Computed values

According to GGA-PBEsol, Al2As5In4N [P3m1, #156] (external pressure of 1.5 GPa) has a V/N of 23.5 Å3/atom.